Computed values

Compound  System  Method  Remark  Ge 2p chemical shift relative to the same atom in the absence of the defect [eV]
Ge(001)–GeO₂ interface model 2  Ge atom (bonded to 1 F at 1.73 Å, 2 O at 1.75 Å and 1 Ge at 2.43 Å; bonded to the added F; 0.9 Å into the amorphous GeO2 from the interface) at a Ge dangling bond (backed by two O and one Ge) with added F (charge 0; 1.7 Å into the amorphous GeO2 from the interface) in a stack  HSE06 ΔSCF  atoms' shifts narrowly missed their lab check; one small model of the interface  0.43